{"compound": "ordered AlP0.875As0.125", "space_group": "R3m", "system": "biaxially strained by +0.75% in the (0001) plane", "method": "DFT (PBE)", "strain along the (0001) plane normal [%]": -0.377}
{"compound": "HgCd7S6Te2", "space_group": "P3m1", "system": "+2% biaxial strain in the (0001) plane", "method": "DFT (PBEsol)", "strain along the (0001) plane normal [%]": -1.721}
{"compound": "ordered Ta0.25Nb0.75N", "space_group": "P-6m2", "system": "biaxially strained by +0.75% in the (0001) plane", "method": "DFT (PBE)", "strain along the (0001) plane normal [%]": -0.253}
{"compound": "indium gallium yttrium nitride (In2Ga3YN6)", "space_group": "P3m1", "system": "biaxially strained by +0.75% in the (0001) plane", "method": "DFT (PBEsol)", "strain along the (0001) plane normal [%]": -0.513}
{"compound": "ordered NbSTe0.5Se0.5", "space_group": "R3m", "system": "biaxially strained by +1.5% in the (0001) plane", "method": "PBE+D3(BJ)", "strain along the (0001) plane normal [%]": -0.364}
{"compound": "Al2PBi", "space_group": "R-3m", "system": "biaxially strained by -1.2% in the (0001) plane", "method": "DFT (PBEsol)", "strain along the (0001) plane normal [%]": 1.438}
{"compound": "14H-SiC", "space_group": "P3m1", "system": "-2.4% biaxial strain in the (0001) plane", "method": "DFT (PBEsol)", "strain along the (0001) plane normal [%]": 0.565}
{"compound": "Cd2SeTe", "space_group": "R3m", "system": "+2% biaxial strain in the (0001) plane", "method": "DFT (PBE)", "strain along the (0001) plane normal [%]": -1.539}
{"compound": "Cd2Mg6S5Se3", "space_group": "P3m1", "system": "+1.5% biaxial strain in the (0001) plane", "method": "DFT (PBEsol)", "strain along the (0001) plane normal [%]": -1.384}
{"compound": "ordered CuS0.5Se0.5", "space_group": "P3m1", "system": "biaxially strained by -1.5% in the (0001) plane", "method": "DFT (PBEsol)", "strain along the (0001) plane normal [%]": 0.992}
{"compound": "MoSeTe", "space_group": "P63mc", "system": "biaxially strained by +1.5% in the (0001) plane", "method": "rev-vdW-DF2", "strain along the (0001) plane normal [%]": -0.689}
{"compound": "Al2RuFeO6", "space_group": "R3", "system": "+1.5% biaxial strain in the (0001) plane", "method": "DFT (PBEsol)", "remark": "doubtful", "strain along the (0001) plane normal [%]": -1.317}
{"compound": "ordered Cd0.5Zn0.5S0.75Se0.25", "space_group": "P3m1", "system": "biaxially strained by -3% in the (0001) plane", "method": "DFT (PBEsol)", "strain along the (0001) plane normal [%]": 2.183}
{"compound": "Li2TaNbO6", "space_group": "R3", "system": "+1.2% biaxial strain in the (0001) plane", "method": "DFT (PBE)", "strain along the (0001) plane normal [%]": -0.310}
{"compound": "indium gallium oxide (InGaO3)", "space_group": "R32", "system": "biaxially strained by +0.5% in the (0001) plane", "method": "DFT (PBEsol)", "strain along the (0001) plane normal [%]": -0.463}
{"compound": "TiSnS3Se", "space_group": "P3m1", "system": "biaxially strained by +2.4% in the (0001) plane", "method": "PBE+D3(BJ)", "strain along the (0001) plane normal [%]": -1.792}